ScNbO4 [Cmc21]
functional: HSE06
average electron effective mass: 1.42 m_0

monoclinic Ca4CdCuO6 [C2/m, monoclinic]
functional: r2SCAN
average electron effective mass: 2.18 m_0

tetragonal Ag2BaSrSb2 [P-4m2, tetragonal]
functional: HSE06
average electron effective mass: 0.11 m_0

monoclinic Na2In2OSe3 [C2, monoclinic]
functional: HISS
average electron effective mass: 0.25 m_0

CaB2GeO6 [R-3]
functional: r2SCAN
average electron effective mass: 1.31 m_0

orthorhombic BaScCuTe3 [Cmcm, orthorhombic]
functional: r2SCAN
average electron effective mass: 0.58 m_0

tetragonal LiYO2
functional: mBEEF
average electron effective mass: 0.52 m_0

orthorhombic LuCuOS [Cmme, orthorhombic]
functional: WC
average electron effective mass: 0.60 m_0

trigonal Lu5YO9 [P3m1, trigonal]
functional: TASK
average electron effective mass: 0.84 m_0

trigonal CsPbBiCl6 [P312, trigonal]
functional: PBEsol+D3(BJ)
average electron effective mass: 0.80 m_0

cubic Ag3NbSe4 [P-43m, cubic]
functional: PBEsol
average electron effective mass: 1.17 m_0

Mg2Zn3S2Se3 [R3m]
functional: PBEsol
average electron effective mass: 0.15 m_0

cubic barium hexafluoropalladate(IV) [Fm-3m, cubic]
functional: r2SCAN
remark: doubtful
average electron effective mass: 1.30 m_0

tetragonal Sr3ZnO4 [I-42m, tetragonal]
functional: PBEsol
average electron effective mass: 0.38 m_0

monoclinic Rb2TeS2F4 [C2/m, monoclinic]
functional: r2SCAN
average electron effective mass: 1.21 m_0

monoclinic NaC2O2 [C2/m, monoclinic]
functional: TASK
average electron effective mass: 3.17 m_0